Simulation summary

GGA-PBEsol predicts that anatase SnO2 (stress-free) (remark: the same calculation in r2SCAN+rVV10 missed its lab check) has a ΔE vs. rutile of 221.5 meV per formula unit. r²SCAN-D4//ωB97X-D3(BJ) predicts that the gas-phase electron-impact dissociative ionization e + CH2CN → CH2C⁺ + N + 2e (parent molecule: cyanomethyl radical) (remark: not checked against measurements) has a thermodynamic threshold (T = 0 K) of 17.80 eV. LDA on r²SCAN+rVV10 geometries predicts that a freestanding (-111)-oriented monoclinic Hf0.5Zr0.5O2 (P21/c) thin film with a thickness of 6 cation layers (Hf and Zr in alternate planes, bare, doped with 1 Si for Hf per 44 Å² cell, dopants in the second cation layer) (remark: the same calculation in r2SCAN+rVV10 missed its lab check) has an energy change on moving Si from the middle of the film to this site (negative if favorable) of -0.022 eV per Si. HSE06 on r²SCAN geometries gives an In atom (bonded to 6 O at 2.10 to 2.60 Å) in a-In–Ga–Zn–O with cation ratio In:Ga:Zn = 2:1:2 (non-defective cell, melt-quench realization 2) (remark: such values missed their lab check, which had only other elements; a learned potential made the glass; the sign means little, as η is near 1) a quadrupole coupling constant C_Q of ¹¹⁵In of 200 MHz. r²SCAN+rVV10 gives the etch step (*Si)2(*SiH)SiH + H2O(g) → (*Si)2(*SiH)Si(OH) + H2(g) (H2O replacing H) on Si(100)-(2×1), with one H on each dimer atom (1.18 nm² cell) a zero-point correction to the activation barrier from the adsorbed state of -0.11 eV, a zero-point energy correction to the transition-state energy, relative to the separated reactants of -0.06 eV, a ZPVE correction to the adsorption energy before reaction of 0.05 eV and a zero-point energy correction to the reaction energy, from separated reactants to separated products of -0.14 eV. LAK on r²SCAN geometries gives an O atom (bonded to 1 In and 3 Zn at 1.96 to 2.14 Å) in amorphous ternary oxide containing indium and zinc in a mole ratio of 1 to 3 (non-defective cell, melt-quench realization 2) (remark: such values missed their lab check; a learned potential made the glass) a nuclear quadrupole coupling constant C_Q of ¹⁷O of -1.34 MHz. r²SCAN ΔSCF on r²SCAN+rVV10 geometries predicts that a C atom (in C5H5Mg; bonded to H, 2 C and Mg; one of 5 alike) of reacted MgCp2 (split into C5H5Mg (on Ni) and C5H5 (on Ni and Si)) on clean NiSi(010) (Pnma setting, b the shortest axis) (coverage 0.89 × 10¹⁴ cm⁻²) (remark: not checked against measurements; the thin slab distorts; the surface is metastable, as it has a lower form; other products may be lower) has an initial-state part of the C 1s shift (relative to C bonded to H, 2 C and Mg in gaseous MgCp2, after adding the adsorbate-free surface's work function) of 0.69 eV. binary-encounter-Bethe (BEB) theory on Hartree-Fock orbitals with an ωB97M-V threshold predicts that gaseous Zr(NEt2)4 (name: tetrakis(diethylamido)zirconium) (remark: not checked against measurements; Hartree-Fock's electronic state may differ from DFT's) has a k_ion (Maxwellian electrons, kBT = 2 eV) of 1.6e-15 m³/s, a k_ion (Maxwellian electrons, kBT = 3 eV) of 1.1e-14 m³/s, a k_ion (Maxwellian electrons, kBT = 5 eV) of 6.9e-14 m³/s and a k_ion (Maxwellian electrons, kBT = 10 eV) of 3.7e-13 m³/s. HSE06 + one-dimensional multiphonon theory predicts that interstitial Au in wurtzite GaN in P63mc (net spin 0 μB at charge +1 and 1 μB at charge 0, in a metastable form at charge +1) (remark: one vibration describes it poorly; other routes probably dominate; such values missed their lab check badly, and real capture can be far faster) has a σn (direct multiphonon, 300 K, q = +1) of 1.4e-15 cm², a σn (direct multiphonon, 150 K, q = +1) of 3.3e-17 cm², a σn (direct multiphonon, 450 K, q = +1) of 4.7e-15 cm², a nonradiative electron capture coefficient at 300 K, direct multiphonon emission, for a center initially in charge state +1 of 3.7e-08 cm³/s and an apparent activation energy for thermally activated electron capture, from σn(T) near 300 K, capture at charge +1 of 0.10 eV. optB88-vdW//rev-vdW-DF2 gives MoOCl4 on Si-terminated tetragonal MoSi2(112) with 16.9 preadsorbed Si atoms/nm² (simulation cell of 1.24 nm² in the surface plane) (remark: the same calculation in rev-vdW-DF2 missed its lab check on clean surfaces; the surface itself rearranges; the layer rearranges into a lower form than its reference; the layer has a lower arrangement that the search missed) an adsorption energy ΔE_ads (exothermic negative) of -2.89 eV. rev-vdW-DF2//r²SCAN+rVV10 predicts that the etch step (*O)3Si(OH) + HF(g) + H2O(g) → (*O)3SiF + H2O(g) + H2O(g) (HF replacing OH, with H2O as the proton's relay) on amorphous SiO2 with 4.1 OH per nm² (at a site where one Si atom starts bonded to O at 1.60, O at 1.63, O at 1.64, O at 1.64 Å, 1.45 nm² cell) (remark: not checked against measurements; one patch of a glass that a learned potential made; one site of one small amorphous model; the surface is metastable, as it has a lower form) has a total co-adsorption energy of the two molecules in the initial state, negative for binding of -1.34 eV, a reaction energy from the separated reactants to the separated products of -0.32 eV, an E(adsorbed products) − E(separated reactants) of -1.21 eV and a total desorption energy of both volatile products of 0.89 eV. PBEsol on HSE06 geometries predicts that a pair made of a Zn-on-Ga antisite defect and a Zn-on-Ga antisite defect (Zn_Ga–Zn_Ga) in InGaZnO4 in P2/m (Ga and Zn ordered in rows, charge -1, spin 1/2, about Cs symmetry, nucleus: O with 1 Ga at 1.88 Å and 2 Zn at 1.94 to 1.97 Å, 2.81 Å from the atom with the most spin, mean of 2 alike) has a ¹⁷O A_iso of 0.88 MHz, a ¹⁷O anisotropic hfi parameter (A∥ − a)/2 of -6.15 MHz, a CQ(¹⁷O) of 4.13 MHz and a spin-up minus spin-down electron count in the atom's Voronoi cell of 0.036 electrons. DFT-LDA gives t-phase HfO2 (P42/nmc) doped with 3.12% Al (cation-site basis) and 1.56% F (anion-site basis) (0 GPa, Hf31AlO63F quasirandom supercell, single configuration) (remark: the same calculation in r2SCAN+rVV10 missed its lab check; functionals disagree widely) a mean static k value at fixed strain of 52.6, a smallest principal static relative permittivity, strain-clamped of 18.9, a median principal value of the static relative permittivity tensor, constant strain of 68.8 and a highest principal component of the static clamped-strain permittivity of 70.2. DD-PBE0 on HSE06 geometries predicts that Ge-site B (B_Ge) in α-quartz GeO2 in P3121 (charge 0, spin 1/2, about C1 symmetry, nucleus: Ge with 4 O at 1.73 to 1.78 Å, 1.78 Å from the atom with the most spin) has a spin-up minus spin-down electron count in the atom's Voronoi cell of -0.006 electrons. r²SCAN predicts that Sn solute at the Σ9(221)[1-10] STGB in bcc Mo (areal solute density 1/0.89 nm⁻²) (remark: only its sign was checked against measurements) has a change in Griffith work of interfacial separation per solute atom (Rice-Wang, negative if embrittling), solute kept at the site where cleavage finds it of -1.21 eV and a Δ(2γ_int), solute left at its as-cleaved site of -0.22 J m-2. rev-vdW-DF2 predicts that W(CH3)Cl5 on the (110) surface of tungsten (remark: this method missed its lab check; some starts fell apart, so it may be short-lived) has a formation energy ΔEf with respect to solid tungsten and gaseous CH4, HCl and H2 of -3.35 eV. ωB97M-V//ωB97X-D3(BJ) predicts that the gas-phase dissociative ionization e⁻ + ZnMeCl → ZnMe + Cl⁺ + 2 e⁻ (remark: not checked against measurements) has a thermodynamic threshold (T = 0 K) of 17.69 eV. ωB97M-V//ωB97X-D3(BJ) predicts that gaseous MoPhCl4 (name: tetrachloro(phenyl)molybdenum) (remark: not checked against measurements) has an adiabatic electron affinity (EA_a) of 3.93 eV. r²SCAN gives a pair made of O-site C and Hf-site W (C_O–W_Hf) in m-HfO2 (defect charge -2, O site with CN = 4, C1 point symmetry) a carbon–tungsten bond distance in the defect center of 2.020 Å and a total spin magnetic moment of 2 μB. HISS predicts that near-interfacial H_i defect in an a-Al2O3/a-InGa3Zn2O8 stack (1.5 Å from interface 2 in a-InGa3Zn2O8, bonded to 1 O for q = +1 and to 1 Al + 1 Zn for q = -1) (remark: one site in one model; one charge is only metastable; the glass itself may hold the carrier; the same calculation in HSE06 missed its lab check) has an ε(+1/-1) − E_VBM, a-InGa3Zn2O8 of 4.36 eV. transition-state theory on r²SCAN-D4//PBE0-D3(BJ) with Lindemann falloff predicts that the gas-phase reaction SiCl3OCH(CH2N(CH3)2)(CH3) → CH3CHCHN(CH3)CH3 + SiCl3OH (remark: the same calculation in ωB97M-V missed its lab check on main-group rates) has a log10 of the rate constant in s⁻¹ at 300 °C in 100 Pa of N2 of -4.8. rev-vdW-DF2 gives a single indium atom substituted into the iridium lattice 2.2 Å beneath the (111) face a z(In) − z(top atoms of clean surface) of -2.12 Å, a deviation of the indium atom from the regular lattice position of 0.06 Å, a nearest-neighbor In–Ir distance of 2.76 Å, a Bader effective charge of In of 0.94 e and a maximum atomic displacement d_max in the host of 0.12 Å. PBE0-D3(BJ)//ωB97X-D3(BJ) predicts that the gas-phase dissociation Zr(OMe)4 → Zr(OMe)3 + OCH3 (remark: not checked against measurements) has a bond strength (BDE, 0 K) of 4.64 eV. CCSD(T)//ωB97X-D3(BJ) gives the dissociative attachment of a free electron to TaCl4I (gas phase, products TaCl4⁻ and I) (remark: not checked against measurements; includes a large, rough spin-orbit shift; a ground state's spin is unsure) a thermodynamic threshold (T = 0 K) of 0.29 eV.